Computed values

Crystal	Symmetry	Case	Functional	Result
Pb5C4Ge	No. 119	+1% biaxial strain in the (001) plane	r2SCAN	cell length a 3.882 Å; unit cell dimension c 28.37 Å; ρ 8.984 g/cm3; mean distance to the closest neighbouring atom 2.367 Å; smallest first-neighbour distance of carbon 2.324 Å; longest C–neighbour distance in the first coordination sphere 2.349 Å
LaTaO4	No. 88	+2.4% biaxial strain in the (001) plane	HSE06	cell length a 5.532 Å; unit cell dimension c 11.38 Å; ρ 7.317 g/cm3; mean distance to the closest neighbouring atom 1.975 Å; smallest first-neighbour distance of tantalum 1.871 Å; longest Ta–neighbour distance in the first coordination sphere 1.871 Å